Calculated properties

Task: estimate the PBE result for stannite SnZnCu2S4.
Answer: theoretical maximum gap around the Fermi energy 0.284 eV and theoretical HOMO-LUMO gap 0.078 eV

Q: What does HSE06@PBE give for Mg8S4Se3Te [P3m1, No. 156]?
A: The theoretical maximum gap around the Fermi energy is 2.090 eV and the theoretical HOMO-LUMO gap is 2.090 eV.